Computed values

With an optimally tuned hybrid (PBE-based, with a spin-orbit correction), we obtain for Cu2ZnSiS4 (Pmn21) an excess of the minimum direct energy gap over Eg as predicted by the optimally tuned hybrid of 0.00 eV. Calculations on SbO(PO4) (C2/c) with an optimally tuned hybrid (PBE-based, with a spin-orbit correction) yield an excess of the minimum direct energy gap over Eg as predicted by the optimally tuned hybrid of 0.00 eV. With an optimally tuned hybrid (PBE-based, with a spin-orbit correction), we obtain for monoclinic zinc orthoarsenate (#14) an excess of the minimum direct energy gap over Eg as predicted by the optimally tuned hybrid of 0.16 eV. With an optimally tuned hybrid (PBE-based, with a spin-orbit correction), we obtain for La2SiO5 (P21/c) an excess of the minimum direct energy gap over Eg as predicted by the optimally tuned hybrid of 0.07 eV. Calculations on tetragonal Al₂S₂Se (#109) with an optimally tuned hybrid (PBE-based, with a spin-orbit correction) yield an excess of the minimum direct energy gap over Eg as predicted by the optimally tuned hybrid of 0.09 eV. Calculations on monoclinic AgF₄OV (#14) with an optimally tuned hybrid (PBE-based, with a spin-orbit correction) yield an excess of the minimum direct energy gap over Eg as predicted by the optimally tuned hybrid of 0.00 eV. Calculations on orthorhombic Ag₂GeS₂Te (#44) with an optimally tuned hybrid (PBE-based, with a spin-orbit correction) yield an excess of the minimum direct energy gap over Eg as predicted by the optimally tuned hybrid of 0.00 eV. Calculations on orthorhombic CuK₂NbSe₄ (#70) with an optimally tuned hybrid (PBE-based, with a spin-orbit correction) yield an excess of the minimum direct energy gap over Eg as predicted by the optimally tuned hybrid of 0.20 eV. Calculations on Sm2Zr2O7 (Fd-3m) with an optimally tuned hybrid (PBE-based) (remark: 4f levels left out) yield an excess of the minimum direct energy gap over Eg as predicted by the optimally tuned hybrid of 0.05 eV, a tuned SR EXX fraction of 25.7 % and a ⟨r²⟩ − ⟨r⟩² of the Wannier function used for tuning of 1.26 Å². With an optimally tuned hybrid (PBE-based, with a spin-orbit correction), we obtain for tetragonal bismuth copper oxysulfide (#129) an excess of the minimum direct energy gap over Eg as predicted by the optimally tuned hybrid of 0.13 eV. Calculations on chalcopyrite copper gallium disulfide with an optimally tuned hybrid (PBE-based, with a spin-orbit correction) yield an excess of the minimum direct energy gap over Eg as predicted by the optimally tuned hybrid of 0.00 eV. Calculations on zinc-blende CdTe (F-43m) with an optimally tuned hybrid (PBE-based, with a spin-orbit correction) yield an excess of the minimum direct energy gap over Eg as predicted by the optimally tuned hybrid of 0.00 eV. Calculations on tetragonal Al₂MgTe₄ (#82) with an optimally tuned hybrid (PBE-based, with a spin-orbit correction) yield an excess of the minimum direct energy gap over Eg as predicted by the optimally tuned hybrid of 0.03 eV. Calculations on rhombohedral AlO₆Sc₃ (#148) with an optimally tuned hybrid (PBE-based) yield an excess of the minimum direct energy gap over Eg as predicted by the optimally tuned hybrid of 0.04 eV, a tuned SR EXX fraction of 28.4 % and a ⟨r²⟩ − ⟨r⟩² of the Wannier function used for tuning of 1.03 Å². With an optimally tuned hybrid (PBE-based, with a spin-orbit correction), we obtain for wurtzite zinc telluride (#186) an excess of the minimum direct energy gap over Eg as predicted by the optimally tuned hybrid of 0.00 eV. Calculations on orthorhombic lead uranate (#57) with an optimally tuned hybrid (PBE-based, with a spin-orbit correction) yield an excess of the minimum direct energy gap over Eg as predicted by the optimally tuned hybrid of 0.05 eV.